Ga2TeSe (space group P63mc) by PBE+D3(BJ) => bulk modulus 29 GPa
bismuthyl iodide, 2D slab by LAK => electron affinity (EA) 4.25 eV